DFT results

r2SCAN+rVV10 run on β-Si₃N₄(0001) functionalized with NH₂ at 6.0/nm² and NH at 6.0/nm², band of the antisymmetric C-H stretch of CH3 bonded to C (4 modes per cell) at the reacting site before the step N-Hf(NH2)(NEtMe)2* + NH3 → N-Hf(NH2)2(NEtMe)* + HNEtMe (earlier: Hf(NEtMe)4 binds at N-H and loses NEtMe as HNEtMe, then NH3 replaces the grafted group's NEtMe with NH2, releasing HNEtMe), supercell cross-section 1.5 nm² (remark: such values missed their lab check in r2SCAN+rVV10) finished: harmonic wavenumber (intensity-weighted mean) = 3078 cm-1, anharmonic wavenumber (Morse estimate) = 2949 cm-1, harmonic wavenumber with D in place of H = 2279 cm-1
rev-vdW-DF2 run on H₂ on Ni-terminated δ-Ni₂Si(100) (b < a < c setting) with 5.7 Cl nm⁻² preadsorbed, cell cross-section 1.05 nm^2 finished: shortest bond from adsorbate H to surface Ni = 1.64 Å, H-H bond length within the adsorbate = 0.84 Å
r2SCAN run on calcium- and silicon-codoped wurtzite AlN, with 16.7% and 16.7% of cation sites occupied, respectively, (0001) epitaxial film, 0% biaxial strain, alloy modeled by one Al₃₂Ca₈Si₈N₄₈ SQS, polarization reversal of 48 formula units along the lowest path found without constraints (remark: not checked against measurements) finished: switching barrier = 63.0 meV per formula unit
RPBE on rescaled PBEsol geometries run on TiN (Fm-3m), (113) surface, unreconstructed, vicinal to Ti-ended (111), second lowest-energy edge termination in PBEsol at midway chemical potentials, whose least coordinated atom is Ti with 3 neighbours, with 0.33 more N atoms per period than the crystal and its terraces would have (remark: not checked against measurements) finished: work function = 3.22 eV; vs experiment: TiN (Fm-3m): work function 4.7 eV
r2SCAN+rVV10 run on short-circuited CoSi₂(001)/Hf₀.₅Zr₀.₅O₂(001)/CoSi₂(001) capacitor with a ferroelectric Pca2_1 film and Si-terminated electrodes, 8 cation planes thick, ordered alloy, fluorite-type CoSi2 strained to fit the film, abrupt single-domain model, polarization counted from cubic fluorite, with 1/2 N added for each outermost cation at its top interface, at the bottom electrode (remark: this method missed its lab check; the electrode is strained by up to 5.1%; includes any change in the interface's bonding) finished: change in the electron barrier on polarization switching (pointing away from the electrode minus toward it) = -0.07 eV, effective screening length = -0.006 Å
HSE06 on r2SCAN geometries run on amorphous In-Ga-Zn oxide (In:Ga:Zn = 1:3:6), O atom (bonded to 1 Ga and 3 Zn at 1.92 to 2.09 Å), defect-free, quenched sample 7 (remark: such values missed their lab check; a learned potential made the glass) finished: quadrupole coupling C_Q of ¹⁷O = 2.46 MHz
rev-vdW-DF2 run on the reaction AlCl3* → AlCl2* + Cl* on Al/Ir-terminated IrAl(110) precovered with 2.9 PF3 per nm², 1.02 nm² cell (remark: this method missed its lab check on clean surfaces' barriers) finished: activation barrier from the adsorbed reactant = 0.33 eV, energy of the transition state relative to the gas-phase reactant = -1.73 eV
PBEsol run on alpha-cristobalite SiO₂ (101) surface carrying 4.9 × 10¹⁴ single silanols/cm², band of the bend of OH bonded to Si (mixed with the rock of CH3 bonded to N; the higher in wavenumber of 2 such; one mode per cell) at the reacting site after the step O-HfCl3* + MeNH2 → O-HfCl2(NHMe)* + HCl (earlier: HfCl4 binds at O-H and loses Cl as HCl), supercell cross-section 1.6 nm² (remark: not checked against measurements; another conformer than in r2SCAN+rVV10; the product may have lower forms; rough, from few k-points) finished: infrared intensity (per cell, summed over both in-plane directions) = 39 km/mol
PBEsol on r2SCAN geometries run on extra cobalt atom in a low-density model of amorphous SiO₂, defect charge 0, ensemble average over cells (remark: not checked against measurements; the glass is a bond-switching model; an electronic state is unsure) finished: barrier to migrate 10 Å from its lowest site = 1.72 eV
HSE06 run on C-type Y₂O₃, Sb substituting for Y, charge -3, spin 1/2, on the Y site with 6 O at a mean 2.28 Å, about C2 symmetry, nucleus: O with 3 Y at 2.20 to 2.23 Å, 3.26 Å from the atom with the most spin, mean of 2 alike (remark: this charge is never the stable one) finished: principal ¹⁷O hyperfine value (smallest in size) = -9.28 MHz, principal ¹⁷O hyperfine value (middle in size) = -9.43 MHz, principal ¹⁷O hyperfine value (largest in size) = -19.1 MHz, core-polarization part of the isotropic ¹⁷O hyperfine coupling = 2.52 MHz
r2SCAN run on amorphous phase of In-Ga-Zn-O with 5:1:6 cation stoichiometry, O atom (of a hydroxyl; neighbours In at 2.24 Å (which has 6 O), In at 2.25 Å (5 O), Zn at 2.27 Å (5 O); H at 0.970 Å; 0.97 Å from the defect) at interstitial H (charge +1; as a hydroxyl; nearest metals In at 2.6 Å, In at 2.6 Å, Zn at 2.7 Å, Zn at 2.7 Å and In at 3.0 Å) (remark: not checked against measurements; a learned potential made the glass; without the cell's charged background, about 0.2 eV higher per unit of positive charge; with the core hole its sign may differ) finished: initial-state O 1s binding-energy shift (relative to its element's mean in the defect-free film) = 0.59 eV, initial-state O 1s binding-energy shift (relative to the same atom without the defect) = 0.93 eV
harmonic transition-state theory on r2SCAN+rVV10//rev-vdW-DF2 run on dissociation of adsorbed Ir(CH₂CHCH₂)(CO)₃ to adsorbed Ir(CO)₃ and CH₂CHCH₂ on the Ir(111) surface with NH preadsorbed at a coverage of 5.6 nm⁻², cell cross-section 1.61 nm^2 (remark: the same calculation in rev-vdW-DF2 missed its lab check on clean surfaces' barriers; a bond is so stretched that an adsorbate may be little more than its pieces; a ligand is bound by another atom than usual; the layer rearranges into a higher form than its reference, and a lower one may exist; an adsorbed state may be short-lived; the layer has a lower arrangement that the search missed; the barrier may be far too high, as the path may not begin at the reactant's lowest pose; the search may have missed a lower arrangement of the layer; the barrier may be far too high, as the top wasn't joined to the reactant; no saddle, as the path falls straight to the products; may be too fast, as any rise to the separated fragments isn't counted) finished: log10 of the forward rate constant in s⁻¹ (200 °C) = 2.6, log10 of the forward rate constant in s⁻¹ (300 °C) = 4.4, log10 of the forward rate constant in s⁻¹ (400 °C) = 5.6
transition-state theory on HSE06-D3(BJ)//r2SCAN+rVV10 run on clean wurtzite ZnO(101̄0) surface, reaction InMe3 → InMe2* + Me* (dissociative adsorption), periodic surface cell, 1.34 nm² (remark: r2SCAN+rVV10 missed its lab check on barriers; a lower path may exist) finished: log10 of the rate constant of crossing the barrier in s⁻¹ (from the adsorbed state, 100 °C) = 2.9, log10 of the rate constant of crossing the barrier in s⁻¹ (from the adsorbed state, 200 °C) = 4.8, log10 of the rate constant of crossing the barrier in s⁻¹ (from the adsorbed state, 300 °C) = 6.1, log10 of the rate constant of crossing the barrier in s⁻¹ (from the adsorbed state, 400 °C) = 7.0
r2SCAN run on amorphous In-Ga oxide (In:Ga = 1:1), O atom (bonded to 1 In and 2 Ga; to 2 In and 2 Ga without the defect; 3.87 Å from the defect) at an O vacancy holding two H (charge +2; as one H on metal and a hydroxyl; the missing O was bonded to 3 In and 1 Ga; nearest metals In at 2.0 Å, In at 2.2 Å, Ga at 2.4 Å, In at 2.8 Å and In at 3.8 Å) (remark: not checked against measurements; a learned potential made the glass; without the cell's charged background, about 0.2 eV higher per unit of positive charge; with the core hole its sign may differ) finished: initial-state O 1s binding-energy shift (relative to its element's mean in the defect-free film) = 0.15 eV, initial-state O 1s binding-energy shift (relative to the same atom without the defect) = 0.25 eV
PBEsol + dilute-defect thermodynamics run on Al6Re (Cmcm), 0.2 at.% excess Re (remark: the same calculation in r2SCAN missed its lab check on diffusion in compounds; a lower path may exist; may not be converged with the cell's size) finished: effective activation energy at 300 °C of diffusion by the Re vacancy, formation plus migration (along c) = 6.97 eV
r2SCAN+rVV10 on rescaled r2SCAN geometries run on VSi2 (P6222), O trapped at a vacancy of V, O next to 3 Si, including the vacancy's formation, O taken from H2O with release of H2, removed V referred to the pure element (remark: not checked against measurements) finished: solution energy (without zero-point energy) = 4.08 eV, solution energy (with zero-point energy from r2SCAN) = 3.86 eV
PBEsol + harmonic transition-state theory on rescaled r2SCAN geometries and vibrations run on ZrSi2 (Cmcm), S migration by the interstitial mechanism, at rest S takes a site of Si and pushes that atom out, in the slowest direction, along [010] (remark: not checked against measurements; one saddle of the network is mostly a move of host atoms, with an assumed prefactor; most of the impurity would be trapped at vacancies, so a measured diffusivity would be lower) finished: log10 of the diffusivity in m²/s (100 °C) = -37.2, log10 of the diffusivity in m²/s (400 °C) = -23.6, log10 of the diffusivity in m²/s (800 °C) = -17.4, activation energy of diffusion (Arrhenius slope at 400 °C) = 2.24 eV, log10 of the diffusion prefactor D0 in m²/s (400 °C) = -6.9
PBEsol run on Er-doped polar orthorhombic Hf₀.₅Zr₀.₅O₂ (Pca2₁) with Er on 6.25% of cation sites and charge-compensating vacancies on 1.56% of O sites, (111) film with εxx = εyy = 0% in the film plane, one Hf₁₅Zr₁₅Er₂O₆₃ SQS supercell, all polar units switched together via the tetragonal phase (remark: the same calculation in r2SCAN+rVV10 missed its lab check; real films switch at far lower fields) finished: intrinsic coercive field from the path's steepest slope (forward) = 10.3 MV/cm, intrinsic coercive field from the path's steepest slope (backward) = 8.9 MV/cm
BEEF-vdW on rev-vdW-DF2 geometries run on pristine Nb(110), ordered monolayer of the thiol C4H10S (R-SH → RS* + ½ H2, R = butyl), 1-molecule cell, 4.34 molecules/nm² (remark: this kind of calculation missed its lab check; such changes were mostly too negative) finished: change in work function on coating = -2.01 eV
r2SCAN run on ordered Hf₀.₅Zr₀.₅O₂ (Cmmm), Pd interstitial defect finished: distance from the Pd atom to its nearest neighbour, O (charge +2) = 1.98 Å, distance from the Pd atom to its nearest neighbour, O (charge 0) = 2.20 Å, distance from the Pd atom to its nearest neighbour, O (charge -2) = 2.23 Å
DD-RSH-CAM run on ordered Ge₀.₂₅Si₀.₇₅ (P4̄m2), Mg substituting for Si, at the 2g position of the ordered alloy, a site surrounded by 2 Si and 2 Ge atoms at 2.38 Å on average (remark: a charge may not be stable; this method missed its lab check) finished: lowest stable charge = -2 e
HSE06 on r2SCAN geometries run on amorphous indium-gallium oxide (1:5 In:Ga), O atom (bonded to 3 Ga; 2.91 Å from the defect) at an O vacancy holding one H (charge -1; as H on metal; the missing O was bonded to 1 In and 2 Ga; nearest metals In at 1.8 Å, Ga at 2.0 Å, Ga at 2.2 Å, Ga at 3.3 Å and Ga at 3.5 Å) (remark: such values missed their lab check; a learned potential made the glass; metals trap two of the electrons, and in HSE06 such forms are almost never as stable as charge +1) finished: quadrupole coupling C_Q of ¹⁷O = 5.55 MHz
LAK on r2SCAN geometries run on amorphous In-Ga-Zn oxide (In:Ga:Zn = 3:1:2), O atom (bonded to 3 In and 1 Ga; 3.62 Å from the defect) at interstitial H (charge +1; as a hydroxyl; nearest metals Ga at 2.3 Å, In at 2.7 Å, In at 2.7 Å, In at 2.9 Å and In at 2.9 Å) (remark: such values missed their lab check; a learned potential made the glass; includes a lasting rearrangement of the glass) finished: quadrupole coupling C_Q of ¹⁷O = 1.55 MHz
RPBE on r2SCAN geometries run on Mo3Si (Pm-3n), La on Mo's site, rich limits set by the pure elements or spontaneous vacancies, ignoring other compounds (remark: not checked against measurements) finished: solution energy (Mo-rich, La from bulk La) = 3.65 eV, solution energy (Si-rich, La from bulk La) = 3.24 eV
HSE06 ΔSCF run on 4H-SiC with SiO₂ films on its polar faces (model 4), C atom (bonded to 3 Si at 1.88 to 1.90 Å and 1 P at 1.89 Å; bonded to the added P; 1.3 Å into the 4H-SiC from the interface at the Si face (0001) of 4H-SiC) at a C dangling bond (backed by three C, a C on a Si site of the top layer) with P in place of the C (charge 0; 0.6 Å into the 4H-SiC from the interface at the Si face (0001) of 4H-SiC) in a stack (remark: atoms' shifts narrowly missed their lab check; one small model of the interface) finished: core-level C 1s binding-energy shift (relative to the same atom without the defect) = -0.29 eV
HISS run on rutile SnO₂ (P4₂/mnm), Mg substituting for Sn, spin-polarized, total moment 2 μB at charge state 0 and 1 μB at charge state -1 (remark: this method missed its lab check) finished: transition level above valence band (0/-1) = 1.63 eV, transition level below conduction band (0/-1) = 2.42 eV
rev-vdW-DF2//r2SCAN+rVV10 run on slab of Si(110) whose top-layer atoms are each capped with one H, etch step (*Si)(*SiH)Si(OH)2 + H2O(g) + H2O(g) → (*Si)Si(OH)3 + *SiH2 + H2O(g) (H2O breaking the Si-Si chain bond, with a second H2O as the proton's relay; once the site has reacted with 1 H2O), supercell cross-section 1.25 nm² (remark: r2SCAN+rVV10 missed its lab check on barriers) finished: activation barrier (from the adsorbed state) = 1.85 eV, transition-state energy (relative to the separated reactants) = 0.88 eV, reverse barrier (from the adsorbed products) = 1.23 eV
LC-ωPBE-D3(BJ)/SMD//B3LYP-D4 run on Al-O bond breaking by HCl(aq) in Al₂O₃ modeled as an AlF₂(H₂O)-OAl(OH)₂(H₂O) cluster, route starting with metal binding of the new group, in 1 M pre-associated etchant with 3 extra explicit solvent waters (remark: this method missed its lab check; the change with temperature is unreliable; the metal has fewer neighbors than in many solids, so may react far more easily than its film; the metal may hold too few waters; ωB97M-V's barriers on metals are below measured ones; forms with a further bridge, which can be much lower, were left out) finished: log10 of the Eyring rate per bond in s⁻¹ (80 °C, 1 mol/L of preassociated etchant) = 4.2
PBEsol on HSE06 geometries run on β-Ga2O3 (C2/m), Fe on Ga's site next to Hf on Ga's site, charge +1, spin 5/2, on the Ga site with 6 O at a mean 2.00 Å and the Ga site with 6 O at a mean 2.00 Å, about C1 symmetry, nucleus: Ga with 4 O at 1.83 to 1.86 Å, 3.29 Å from the atom with the most spin finished: quadrupole coupling eQVzz/h of ⁶⁹Ga = 13.4 MHz, net spin on the atom (in its Voronoi cell) = 0.010 electrons
optB88-vdW//rev-vdW-DF2 run on reaction HCl* + O* → OH* + Cl* on Al/Cu-terminated θ-CuAl2(101) (remark: not checked against measurements) finished: reaction energy (each species adsorbed separately) = -0.72 eV
r2SCAN run on amorphous indium-gallium oxide (3:1 In:Ga), In atom (bonded to 6 O; 3.20 Å from the defect) at interstitial H (charge +1; as a hydroxyl; nearest metals Ga at 2.2 Å, In at 2.6 Å, In at 3.0 Å, Ga at 3.1 Å and In at 3.2 Å) (remark: such values missed their lab check, which had only other elements; a learned potential made the glass) finished: quadrupole coupling C_Q of ¹¹⁵In = 185 MHz, field-gradient asymmetry η = 0.47
r2SCAN on r2SCAN+rVV10 geometries run on pristine Pt(111), C atom (bonded to O and 2 C, and to Pt of the surface; C-O 1.34 Å, C-C 1.43 to 1.53 Å, C-surface Pt 2.24 Å) of intact adsorbed hexafluoroacetylacetone (enol), areal coverage of 0.94 per square nanometer finished: Bader charge of C (ground state) = 0.64 e, Bader charge of C (with the core hole, counting its charge) = -0.44 e, adsorbate's gain of Bader electrons with the core hole (which overstates the charge transfer) = 0.90